DFT results

## AlPb3 (space group Pm-3m, cubic)
PBE results
remark: doubtful
electronic DOS in a window of about ±0.4 eV centered on the Fermi energy: 0.580 states/eV per atom

## CoPt2NiAl4 (space group Amm2, orthorhombic), substitutional rhodium on the nickel site, (001) biaxial strain ε∥ = +1.5% (ordered-cell indexing), 1 of 4 sublattice sites
r2SCAN results
electronic DOS in a window of about ±0.4 eV centered on the Fermi energy: 0.445 states/eV per atom

## SnReS4 (space group P-6m2, hexagonal), neutral vacant sulfur site (next to 3 Sn), 24-site supercell
PBE results
electronic DOS in a window of about ±0.4 eV centered on the Fermi energy: 0.492 states/eV per atom

## HfSnTeS3 (space group Pm, monoclinic)
LAK results
electronic DOS in a window of about ±0.4 eV centered on the Fermi energy: 0.158 states/eV per atom

## PtSeS (space group P3m1, trigonal), neutral vacant platinum site (next to 6 S), 36-site supercell
r²SCAN+D3(BJ) results
electronic DOS in a window of about ±0.4 eV centered on the Fermi energy: 0.316 states/eV per atom

## bcc Fe (space group Im-3m)
PBE results
electronic DOS in a window of about ±0.4 eV centered on the Fermi energy: 0.933 states/eV per atom
spin polarization near the Fermi level: 31.78 %
largest atomic spin magnetic moment: 2.181 μB
experiment: ordered moment 2.175 μB (α, for Fe, 300 K, spin moment)

## Sn3ZnO4 (space group Pm-3m, cubic)
RPBE results
electronic DOS in a window of about ±0.4 eV centered on the Fermi energy: 0.176 states/eV per atom

## C49 ZrSi2, neutral vacant silicon site (next to 4 Si and 4 Zr), 54-site supercell
LDA results
electronic DOS in a window of about ±0.4 eV centered on the Fermi energy: 0.233 states/eV per atom